Computed values

SrCO3 [R3m, No. 160] was studied in DFT-PBEsol, where its theoretical minimum direct band gap equals 4.600 eV.
ZrRu4Ge3 [Im-3m, No. 229] was studied in PET-OMat-S (machine-learned potential), where its bulk modulus equals 198 GPa.
GaAlCa3As4 [C2, No. 5] was studied in SCAN (remark: doubtful: it includes the strain energy of another functional's geometry), where its E_mix (ref. Ca3Al2As4 and Ca3Ga2As4, both C2/c) equals 0.070 meV/atom.
Zn2NiCoZr2Sc2 [I4mm, No. 107] was studied in DFT-HSE06, where its average volume per atom equals 17.2 Å³ per atom.